Computed values

Within PBEsol, Fe5RhCu2 [I4/mmm] is found to have an energy of formation of 0.10 eV per atom. Within PET-OMat-S (machine-learned potential), ScHfAu4 [C2/m] is found to have an energy of formation of -0.74 eV per atom.